Calculated properties

We ran PET-OMat-S (machine-learned potential) on Al6ScY2Zn6 (space group #69) (uniaxially strained by -1.2% along [001]) and found that its mean atomic volume is 18.1 Å³ per atom.